Simulation summary

formula & symmetry & system & theory & remark & result \\
\hline
amorphous solid Ru36Ta24N40 & - & melt-quenched & DFT (PBEsol) & its elements have begun to separate, so it may depend on the cell's size; a learned potential made the glass & mass density 11.4 g/cm³ \\
solid C6H18Cl2NSbSi2 (SMILES C[Si](C)(C)[N]([Sb]([Cl])[Cl])[Si](C)(C)C) & - & molecular crystal, space group P-1, 4 formula units per primitive cell & rev-vdW-DF2 & - & ρ 1.683 g/cm³ \\
BNH3F3 (solid) & - & molecular crystal, space group Pbca, 8 formula units per primitive cell & rev-vdW-DF2 & - & ρ 1.938 g/cm³; shortest unit-cell edge 7.918 angstrom; second-shortest cell length 7.964 angstrom; largest unit cell dimension 9.224 angstrom; lowest optical phonon frequency at Γ 53 1/cm \\
TiN (titanium nitride) & Fm-3m & randomly distributed S_N substitutional defects, 2.9 per 100 lattice sites, or 6% of the N sites & DFT (PBEsol) & - & ρ 5.42 g/cm³; volume change relative to the perfect crystal with the same number of lattice sites (uncertainty at least 0.5 percentage points) 3.3 % \\